Simulation summary

AMSET without the carriers' screening of phonons (r2SCAN's bands fitted to HSE06's, with spin-orbit coupling) run on Br2 Mo2 S1 (Cmcm) finished: share of polar phonons in the pure crystal's scattering of electrons at 600 K = 95 %, ratio of the best axis's peak power factor with electrons at 600 K by AMSET to the worst axis's at that doping = 74.5, peak power factor with electrons at 600 K by AMSET along the best axis = 13.8 μW/(cm K²), conductivity with 10¹⁹ electrons per cm³ at 600 K by AMSET = 15 S/cm, mobility with 10¹⁹ electrons per cm³ at 600 K by AMSET = 9 cm²/(V s)
AMSET without the carriers' screening of phonons (r2SCAN's bands fitted to HSE06's, with spin-orbit coupling) run on Bi3 In1 Se6 (R3m) finished: share of polar phonons in the pure crystal's scattering of electrons at 600 K = 92 %, ratio of the best axis's peak power factor with electrons at 600 K by AMSET to the worst axis's at that doping = 1000, peak power factor with electrons at 600 K by AMSET along the best axis = 5.1 μW/(cm K²), conductivity with 10¹⁹ electrons per cm³ at 600 K by AMSET = 124 S/cm, mobility with 10¹⁹ electrons per cm³ at 600 K by AMSET = 74 cm²/(V s)
AMSET without the carriers' screening of phonons (r2SCAN's bands fitted to HSE06's, with spin-orbit coupling) run on O1 Se3 Te1 (P1) finished: share of polar phonons in the pure crystal's scattering of electrons at 600 K = 79 %, ratio of the best axis's peak power factor with electrons at 600 K by AMSET to the worst axis's at that doping = 3.6, peak power factor with electrons at 600 K by AMSET along the best axis = 5.7 μW/(cm K²), conductivity with 10¹⁹ electrons per cm³ at 600 K by AMSET = 3 S/cm, mobility with 10¹⁹ electrons per cm³ at 600 K by AMSET = 2 cm²/(V s)
AMSET without the carriers' screening of phonons (r2SCAN's bands fitted to HSE06's, with spin-orbit coupling) run on N3 P1 Zn2 (Cmc21) finished: share of polar phonons in the pure crystal's scattering of electrons at 600 K = 94 %, ratio of the best axis's peak power factor with electrons at 600 K by AMSET to the worst axis's at that doping = 1.2, peak power factor with electrons at 600 K by AMSET along the best axis = 3.3 μW/(cm K²), conductivity with 10¹⁹ electrons per cm³ at 600 K by AMSET = 54 S/cm, mobility with 10¹⁹ electrons per cm³ at 600 K by AMSET = 34 cm²/(V s)
DFT (r2SCAN) run on sulvanite-type Cu3NbTe4, temperature: 600, carriers: electrons, doping: 19 finished: share of polar phonons in the pure crystal's scattering of electrons at 600 K = 79 %, rate at which polar phonons scatter electrons in the pure crystal at 600 K = 23.7 per ps, conductivity with 10¹⁹ electrons per cm³ at 600 K by AMSET = 45 S/cm, electrons' deformation potential = 1.9 eV, electronic permittivity, as AMSET was given it = 9.0, static permittivity, as AMSET was given it = 9.3
AMSET without the carriers' screening of phonons (r2SCAN's bands fitted to HSE06's, with spin-orbit coupling) run on Hg2 S3 Zn1 (Cmc21) finished: share of polar phonons in the pure crystal's scattering of electrons at 600 K = 97 %, ratio of the best axis's peak power factor with electrons at 600 K by AMSET to the worst axis's at that doping = 1.1, peak power factor with electrons at 600 K by AMSET along the best axis = 3.3 μW/(cm K²), conductivity with 10¹⁹ electrons per cm³ at 600 K by AMSET = 152 S/cm, mobility with 10¹⁹ electrons per cm³ at 600 K by AMSET = 95 cm²/(V s)
AMSET without the carriers' screening of phonons (r2SCAN's bands fitted to HSE06's, with spin-orbit coupling) run on sodium phosphide (P63/mmc) finished: share of polar phonons in the pure crystal's scattering of electrons at 600 K = 99 %, ratio of the best axis's peak power factor with electrons at 600 K by AMSET to the worst axis's at that doping = 1.3, peak power factor with electrons at 600 K by AMSET along the best axis = 3.5 μW/(cm K²), conductivity with 10¹⁹ electrons per cm³ at 600 K by AMSET = 108 S/cm, mobility with 10¹⁹ electrons per cm³ at 600 K by AMSET = 68 cm²/(V s)
AMSET without the carriers' screening of phonons (r2SCAN's bands fitted to HSE06's, with spin-orbit coupling) run on As2 Be1 (I4122) finished: share of polar phonons in the pure crystal's scattering of electrons at 600 K = 76 %, ratio of the best axis's peak power factor with electrons at 600 K by AMSET to the worst axis's at that doping = 1.8, peak power factor with electrons at 600 K by AMSET along the best axis = 186.0 μW/(cm K²), conductivity with 10¹⁹ electrons per cm³ at 600 K by AMSET = 159 S/cm, mobility with 10¹⁹ electrons per cm³ at 600 K by AMSET = 99 cm²/(V s)
AMSET without the carriers' screening of phonons (r2SCAN's bands fitted to HSE06's, with spin-orbit coupling) run on Li1 O6 Sb1 Te1 (P-31c) finished: share of polar phonons in the pure crystal's scattering of electrons at 600 K = 98 %, ratio of the best axis's peak power factor with electrons at 600 K by AMSET to the worst axis's at that doping = 1.6, peak power factor with electrons at 600 K by AMSET along the best axis = 1.7 μW/(cm K²), conductivity with 10¹⁹ electrons per cm³ at 600 K by AMSET = 15 S/cm, mobility with 10¹⁹ electrons per cm³ at 600 K by AMSET = 9 cm²/(V s)
AMSET without the carriers' screening of phonons (r2SCAN's bands fitted to HSE06's, with spin-orbit coupling) run on Ag1 Al1 S1 Se1 (Cc) finished: share of polar phonons in the pure crystal's scattering of electrons at 600 K = 91 %, ratio of the best axis's peak power factor with electrons at 600 K by AMSET to the worst axis's at that doping = 1.0, peak power factor with electrons at 600 K by AMSET along the best axis = 4.5 μW/(cm K²), conductivity with 10¹⁹ electrons per cm³ at 600 K by AMSET = 104 S/cm, mobility with 10¹⁹ electrons per cm³ at 600 K by AMSET = 65 cm²/(V s)
AMSET without the carriers' screening of phonons (r2SCAN's bands fitted to HSE06's, with spin-orbit coupling) run on ordered CuIn0.5Al0.5SeS (P1) finished: share of polar phonons in the pure crystal's scattering of electrons at 600 K = 95 %, ratio of the best axis's peak power factor with electrons at 600 K by AMSET to the worst axis's at that doping = 1.1, peak power factor with electrons at 600 K by AMSET along the best axis = 6.3 μW/(cm K²), conductivity with 10¹⁹ electrons per cm³ at 600 K by AMSET = 170 S/cm, mobility with 10¹⁹ electrons per cm³ at 600 K by AMSET = 106 cm²/(V s)
AMSET without the carriers' screening of phonons (r2SCAN's bands fitted to HSE06's, with spin-orbit coupling) run on zinc-blende CdS (F-43m) finished: share of polar phonons in the pure crystal's scattering of electrons at 600 K = 94 %, ratio of the best axis's peak power factor with electrons at 600 K by AMSET to the worst axis's at that doping = 1.0, peak power factor with electrons at 600 K by AMSET along the best axis = 3.4 μW/(cm K²), conductivity with 10¹⁹ electrons per cm³ at 600 K by AMSET = 104 S/cm, mobility with 10¹⁹ electrons per cm³ at 600 K by AMSET = 65 cm²/(V s)
AMSET without the carriers' screening of phonons (r2SCAN's bands fitted to HSE06's, with spin-orbit coupling) run on In1 S6 Sc3 (R3) finished: share of polar phonons in the pure crystal's scattering of electrons at 600 K = 99 %, ratio of the best axis's peak power factor with electrons at 600 K by AMSET to the worst axis's at that doping = 2.7, peak power factor with electrons at 600 K by AMSET along the best axis = 11.5 μW/(cm K²), conductivity with 10¹⁹ electrons per cm³ at 600 K by AMSET = 9 S/cm, mobility with 10¹⁹ electrons per cm³ at 600 K by AMSET = 6 cm²/(V s)
AMSET without the carriers' screening of phonons (r2SCAN's bands fitted to HSE06's, with spin-orbit coupling) run on magnesium germanium phosphide (I-42d) finished: share of polar phonons in the pure crystal's scattering of electrons at 600 K = 94 %, ratio of the best axis's peak power factor with electrons at 600 K by AMSET to the worst axis's at that doping = 1.4, peak power factor with electrons at 600 K by AMSET along the best axis = 36.1 μW/(cm K²), conductivity with 10¹⁹ electrons per cm³ at 600 K by AMSET = 99 S/cm, mobility with 10¹⁹ electrons per cm³ at 600 K by AMSET = 62 cm²/(V s)
AMSET without the carriers' screening of phonons (r2SCAN's bands fitted to HSE06's, with spin-orbit coupling) run on YNiSb (F-43m) finished: share of polar phonons in the pure crystal's scattering of electrons at 600 K = 92 %, ratio of the best axis's peak power factor with electrons at 600 K by AMSET to the worst axis's at that doping = 1.0, peak power factor with electrons at 600 K by AMSET along the best axis = 131.1 μW/(cm K²), conductivity with 10¹⁹ electrons per cm³ at 600 K by AMSET = 143 S/cm, mobility with 10¹⁹ electrons per cm³ at 600 K by AMSET = 84 cm²/(V s)
DFT (r2SCAN) run on CdAlSbTe (R3m), temperature: 600, carriers: electrons, doping: 19 finished: share of polar phonons in the pure crystal's scattering of electrons at 600 K = 91 %, rate at which polar phonons scatter electrons in the pure crystal at 600 K = 31.9 per ps, conductivity with 10¹⁹ electrons per cm³ at 600 K by AMSET = 294 S/cm, electrons' deformation potential = 6.8 eV, electronic permittivity, as AMSET was given it = 9.0
AMSET without the carriers' screening of phonons (r2SCAN's bands fitted to HSE06's, with spin-orbit coupling) run on olivine-type Mg2SiS4 (Pnma) finished: share of polar phonons in the pure crystal's scattering of electrons at 600 K = 97 %, ratio of the best axis's peak power factor with electrons at 600 K by AMSET to the worst axis's at that doping = 3.1, peak power factor with electrons at 600 K by AMSET along the best axis = 4.7 μW/(cm K²), conductivity with 10¹⁹ electrons per cm³ at 600 K by AMSET = 21 S/cm, mobility with 10¹⁹ electrons per cm³ at 600 K by AMSET = 13 cm²/(V s)
AMSET without the carriers' screening of phonons (r2SCAN's bands fitted to HSE06's, with spin-orbit coupling) run on Cu2 S3 Si1 (Cmc21) finished: share of polar phonons in the pure crystal's scattering of electrons at 600 K = 84 %, ratio of the best axis's peak power factor with electrons at 600 K by AMSET to the worst axis's at that doping = 2.2, peak power factor with electrons at 600 K by AMSET along the best axis = 27.6 μW/(cm K²), conductivity with 10¹⁹ electrons per cm³ at 600 K by AMSET = 47 S/cm, mobility with 10¹⁹ electrons per cm³ at 600 K by AMSET = 30 cm²/(V s)
AMSET without the carriers' screening of phonons (r2SCAN's bands fitted to HSE06's, with spin-orbit coupling) run on Al1 B1 Cu2 S4 (I-4) finished: share of polar phonons in the pure crystal's scattering of electrons at 600 K = 95 %, ratio of the best axis's peak power factor with electrons at 600 K by AMSET to the worst axis's at that doping = 1.8, peak power factor with electrons at 600 K by AMSET along the best axis = 20.0 μW/(cm K²), conductivity with 10¹⁹ electrons per cm³ at 600 K by AMSET = 76 S/cm, mobility with 10¹⁹ electrons per cm³ at 600 K by AMSET = 48 cm²/(V s)
DFT (r2SCAN) run on Ga2 S1 Si1 (I-42d), temperature: 600, carriers: electrons, doping: 19 finished: share of polar phonons in the pure crystal's scattering of electrons at 600 K = 82 %, rate at which polar phonons scatter electrons in the pure crystal at 600 K = 47.5 per ps, electrons' deformation potential = 2.9 eV, electronic permittivity, as AMSET was given it = 10.2, static permittivity, as AMSET was given it = 13.9, polar phonon's effective energy = 36 meV
AMSET without the carriers' screening of phonons (r2SCAN's bands fitted to HSE06's, with spin-orbit coupling) run on Al2 Ge1 Te1 (I-42d) finished: share of polar phonons in the pure crystal's scattering of electrons at 600 K = 89 %, ratio of the best axis's peak power factor with electrons at 600 K by AMSET to the worst axis's at that doping = 1.6, peak power factor with electrons at 600 K by AMSET along the best axis = 35.2 μW/(cm K²), conductivity with 10¹⁹ electrons per cm³ at 600 K by AMSET = 111 S/cm, mobility with 10¹⁹ electrons per cm³ at 600 K by AMSET = 70 cm²/(V s)
AMSET without the carriers' screening of phonons (r2SCAN's bands fitted to HSE06's, with spin-orbit coupling) run on MgHg2CdS4 (I-42m) finished: share of polar phonons in the pure crystal's scattering of electrons at 600 K = 96 %, ratio of the best axis's peak power factor with electrons at 600 K by AMSET to the worst axis's at that doping = 1.1, peak power factor with electrons at 600 K by AMSET along the best axis = 2.6 μW/(cm K²), conductivity with 10¹⁹ electrons per cm³ at 600 K by AMSET = 78 S/cm, mobility with 10¹⁹ electrons per cm³ at 600 K by AMSET = 49 cm²/(V s)
AMSET without the carriers' screening of phonons (r2SCAN's bands fitted to HSE06's, with spin-orbit coupling) run on As2 Ba3 P1 (P-62m) finished: share of polar phonons in the pure crystal's scattering of electrons at 600 K = 95 %, ratio of the best axis's peak power factor with electrons at 600 K by AMSET to the worst axis's at that doping = 20.4, peak power factor with electrons at 600 K by AMSET along the best axis = 16.3 μW/(cm K²), conductivity with 10¹⁹ electrons per cm³ at 600 K by AMSET = 49 S/cm, mobility with 10¹⁹ electrons per cm³ at 600 K by AMSET = 31 cm²/(V s)
AMSET without the carriers' screening of phonons (r2SCAN's bands fitted to HSE06's, with spin-orbit coupling) run on bismuth oxysulfide (Pnnm) finished: share of polar phonons in the pure crystal's scattering of electrons at 600 K = 99 %, ratio of the best axis's peak power factor with electrons at 600 K by AMSET to the worst axis's at that doping = 3.0, peak power factor with electrons at 600 K by AMSET along the best axis = 3.6 μW/(cm K²), conductivity with 10¹⁹ electrons per cm³ at 600 K by AMSET = 60 S/cm, mobility with 10¹⁹ electrons per cm³ at 600 K by AMSET = 37 cm²/(V s)
AMSET without the carriers' screening of phonons (r2SCAN's bands fitted to HSE06's, with spin-orbit coupling) run on CuAu-ordered copper gallium sulfide (P-4m2) finished: share of polar phonons in the pure crystal's scattering of electrons at 600 K = 94 %, ratio of the best axis's peak power factor with electrons at 600 K by AMSET to the worst axis's at that doping = 1.2, peak power factor with electrons at 600 K by AMSET along the best axis = 6.4 μW/(cm K²), conductivity with 10¹⁹ electrons per cm³ at 600 K by AMSET = 150 S/cm, mobility with 10¹⁹ electrons per cm³ at 600 K by AMSET = 94 cm²/(V s)
AMSET without the carriers' screening of phonons (r2SCAN's bands fitted to HSE06's, with spin-orbit coupling) run on Cd2ZnTe3 (Cc) finished: share of polar phonons in the pure crystal's scattering of electrons at 600 K = 95 %, ratio of the best axis's peak power factor with electrons at 600 K by AMSET to the worst axis's at that doping = 1.0, peak power factor with electrons at 600 K by AMSET along the best axis = 4.9 μW/(cm K²), conductivity with 10¹⁹ electrons per cm³ at 600 K by AMSET = 271 S/cm, mobility with 10¹⁹ electrons per cm³ at 600 K by AMSET = 169 cm²/(V s)
AMSET without the carriers' screening of phonons (r2SCAN's bands fitted to HSE06's, with spin-orbit coupling) run on La1 Sc3 Se6 (P21/m) finished: share of polar phonons in the pure crystal's scattering of electrons at 600 K = 98 %, ratio of the best axis's peak power factor with electrons at 600 K by AMSET to the worst axis's at that doping = 28.3, peak power factor with electrons at 600 K by AMSET along the best axis = 8.3 μW/(cm K²), conductivity with 10¹⁹ electrons per cm³ at 600 K by AMSET = 17 S/cm, mobility with 10¹⁹ electrons per cm³ at 600 K by AMSET = 10 cm²/(V s)
AMSET without the carriers' screening of phonons (r2SCAN's bands fitted to HSE06's, with spin-orbit coupling) run on As3 Rb2 (Fmmm) finished: share of polar phonons in the pure crystal's scattering of electrons at 600 K = 95 %, ratio of the best axis's peak power factor with electrons at 600 K by AMSET to the worst axis's at that doping = 2.0, peak power factor with electrons at 600 K by AMSET along the best axis = 5.5 μW/(cm K²), conductivity with 10¹⁹ electrons per cm³ at 600 K by AMSET = 3 S/cm, mobility with 10¹⁹ electrons per cm³ at 600 K by AMSET = 2 cm²/(V s)
AMSET without the carriers' screening of phonons (r2SCAN's bands fitted to HSE06's, with spin-orbit coupling) run on Ca1 P2 Zn2 (P-3m1) finished: share of polar phonons in the pure crystal's scattering of electrons at 600 K = 90 %, ratio of the best axis's peak power factor with electrons at 600 K by AMSET to the worst axis's at that doping = 10.5, peak power factor with electrons at 600 K by AMSET along the best axis = 42.0 μW/(cm K²), conductivity with 10¹⁹ electrons per cm³ at 600 K by AMSET = 65 S/cm, mobility with 10¹⁹ electrons per cm³ at 600 K by AMSET = 40 cm²/(V s)
AMSET without the carriers' screening of phonons (r2SCAN's bands fitted to HSE06's, with spin-orbit coupling) run on Bi1 Ge1 Te3 (P-31m) finished: share of polar phonons in the pure crystal's scattering of electrons at 600 K = 95 %, ratio of the best axis's peak power factor with electrons at 600 K by AMSET to the worst axis's at that doping = 4.8, peak power factor with electrons at 600 K by AMSET along the best axis = 6.3 μW/(cm K²), conductivity with 10¹⁹ electrons per cm³ at 600 K by AMSET = 261 S/cm, mobility with 10¹⁹ electrons per cm³ at 600 K by AMSET = 160 cm²/(V s)
AMSET without the carriers' screening of phonons (r2SCAN's bands fitted to HSE06's, with spin-orbit coupling) run on MgCdSe2 (P-4m2) finished: share of polar phonons in the pure crystal's scattering of electrons at 600 K = 96 %, ratio of the best axis's peak power factor with electrons at 600 K by AMSET to the worst axis's at that doping = 1.1, peak power factor with electrons at 600 K by AMSET along the best axis = 3.4 μW/(cm K²), conductivity with 10¹⁹ electrons per cm³ at 600 K by AMSET = 99 S/cm, mobility with 10¹⁹ electrons per cm³ at 600 K by AMSET = 62 cm²/(V s)
AMSET without the carriers' screening of phonons (r2SCAN's bands fitted to HSE06's, with spin-orbit coupling) run on Al1 As1 Se1 Zn1 (R3m) finished: share of polar phonons in the pure crystal's scattering of electrons at 600 K = 97 %, ratio of the best axis's peak power factor with electrons at 600 K by AMSET to the worst axis's at that doping = 1.1, peak power factor with electrons at 600 K by AMSET along the best axis = 6.7 μW/(cm K²), conductivity with 10¹⁹ electrons per cm³ at 600 K by AMSET = 232 S/cm, mobility with 10¹⁹ electrons per cm³ at 600 K by AMSET = 145 cm²/(V s)